(11-20)-oriented ordered TlMg12Te6.5Se6.5 surface (space group R3) by DFT (r2SCAN) (remark: may be polar) → γ_surf 0.47 J m⁻²
Ba2Zr2TiO8 (space group Cm) by DFT (r2SCAN) → crystallographic density D_x 5.79 g/cm3, energy above the convex hull of competing phases 58 meV/atom, E_coh 6.80 eV atom⁻¹
(001)-oriented ZrGeSb surface (space group P4/nmm) by DFT (PBEsol) → workfunction 4.77 eV
Nb3InC2 (space group P6_3/mmc) by DFT (r2SCAN) → total magnetic moment per atom 0.00 Bohr magnetons per atom